Calculated properties

We ran r²SCAN on HfZrTiNi2Pd2As4 (Pm) and found that its states at Fermi level with spin-orbit coupling is 0.15 per eV per atom.
When Zr4RhIr2 (R-3m) is calculated with r²SCAN, the states at Fermi level with spin-orbit coupling is 0.73 per eV per atom and the cohesive energy with spin-orbit coupling is 6.57 eV/atom.
We ran r²SCAN on NpPt3 (P63/mmc) and found that its states at Fermi level with spin-orbit coupling is 0.42 per eV per atom.
When In5Bi (C2/m) is calculated with r²SCAN, the states at Fermi level with spin-orbit coupling is 0.48 per eV per atom.
We ran r²SCAN on Ta5Nb (Cmmm) and found that its states at Fermi level with spin-orbit coupling is 1.30 per eV per atom and its cohesive energy with spin-orbit coupling is 7.32 eV/atom.
We ran r²SCAN on Y2MgPt2 (P4/mbm) and found that its states at Fermi level with spin-orbit coupling is 0.61 per eV per atom and its cohesive energy with spin-orbit coupling is 5.11 eV/atom.
When MgAu7Ga2Bi2 (C2/m) is calculated with r²SCAN, the states at Fermi level with spin-orbit coupling is 0.37 per eV per atom.
We ran r²SCAN on HfZrPt2 (Amm2) and found that its states at Fermi level with spin-orbit coupling is 0.39 per eV per atom and its cohesive energy with spin-orbit coupling is 6.68 eV/atom.
We ran r²SCAN on LaIr2Al3 (Cmcm) and found that its states at Fermi level with spin-orbit coupling is 0.41 per eV per atom and its cohesive energy with spin-orbit coupling is 5.49 eV/atom.
We ran r²SCAN on Co2NiSb6 (P-31m) and found that its states at Fermi level with spin-orbit coupling is 0.47 per eV per atom.
We ran r²SCAN on Ca2NiPt4Sb3 (P-4m2) and found that its states at Fermi level with spin-orbit coupling is 0.48 per eV per atom.
When BaSrAu (Pbca) is calculated with r²SCAN, the states at Fermi level with spin-orbit coupling is 0.93 per eV per atom.
We ran r2SCAN+rVV10 on RbUTiTe5 (Pmma) and found that its states at Fermi level with spin-orbit coupling is 0.30 per eV per atom.
We ran r²SCAN on RuIrZnSn (F-43m) and found that its states at Fermi level with spin-orbit coupling is 0.26 per eV per atom.
We ran r²SCAN on RhPt3Sb8 (R-3) and found that its states at Fermi level with spin-orbit coupling is 0.29 per eV per atom.
We ran r²SCAN on Mg2RhPt (P4/mmm) and found that its states at Fermi level with spin-orbit coupling is 0.31 per eV per atom and its cohesive energy with spin-orbit coupling is 4.15 eV/atom.
When La2RuAuC (P4/mmm) is calculated with r²SCAN, the states at Fermi level with spin-orbit coupling is 0.47 per eV per atom.
We ran r²SCAN on Sc4Hf2Sn3C3 (C2/c) and found that its states at Fermi level with spin-orbit coupling is 0.30 per eV per atom.
We ran r²SCAN on LaNiPdSb2 (P4/nmm) and found that its states at Fermi level with spin-orbit coupling is 0.45 per eV per atom.
When Mo2PdPt3 (Pmm2) is calculated with r²SCAN, the states at Fermi level with spin-orbit coupling is 0.62 per eV per atom.
We ran r²SCAN on Pd5Bi2Sb2 (C2/m) and found that its states at Fermi level with spin-orbit coupling is 0.40 per eV per atom.
We ran r²SCAN on MgWB4 (P6/mmm) and found that its states at Fermi level with spin-orbit coupling is 0.13 per eV per atom and its cohesive energy with spin-orbit coupling is 5.93 eV/atom.
We ran r²SCAN on Sc7Rh2Te2 (Imm2) and found that its states at Fermi level with spin-orbit coupling is 0.74 per eV per atom.
We ran r²SCAN on HfTiAs2 (P-3m1) and found that its states at Fermi level with spin-orbit coupling is 0.64 per eV per atom.